{"formula": "Ti2WAl9", "sg": "Fmmm", "xc": "PET-OMAD-S (machine-learned potential)", "bulk elastic modulus [GPa]": 116}
{"formula": "Fe2Co2Ge(0001) slab", "sg": "R-3m", "case": "4.1 Å thick", "xc": "DFT-LDA", "remark": "doubtful: it includes the strain energy of another functional's geometry", "surface energy γ [J/m²]": 2.9}
{"formula": "Ag9Cu(110) slab", "sg": "Pmmm", "case": "6.9 Å thick", "xc": "r²SCAN+D3(BJ)-ATM", "remark": "doubtful", "DOS near EF (about ±0.2 eV) [states/eV per atom]": 0.237}
{"formula": "Ba2LuWO6(110) slab", "sg": "Fm-3m", "case": "11.7 Å thick", "xc": "HISS", "WF [eV]": 3.4}
{"formula": "Ti8PbO9", "sg": "R3m", "case": "dopant pair: middle", "xc": "HSE06 hybrid DFT", "DOS near EF (about ±0.4 eV) [states/eV per atom]": 0.188}
{"formula": "ZrNi3Zn2", "sg": "P-3m1", "xc": "MACE-MPA-0 (machine-learned potential)", "remark": "without LO-TO splitting", "highest optical phonon frequency at Γ [cm^-1]": 228}
{"formula": "Sr4Cu4Bi3Sb", "sg": "Imm2", "xc": "DFT (PBEsol)", "DOS near EF (about ±0.4 eV) [states/eV per atom]": 0.252, "Hill-averaged shear modulus GH [GPa]": 31.80, "aggregate Young's modulus Y (VRH) [GPa]": 78.31, "highest zone-center phonon frequency of the computed cell [cm^-1]": 183.0, "mixing energy relative to SrCuBi and SrCuSb in the P63/mmc structure [meV/atom]": 1.748, "Poisson's ratio (Hill)": 0.231}
{"formula": "RuSnPb", "sg": "Ima2", "xc": "HISS", "theoretical band gap [eV]": 0.0}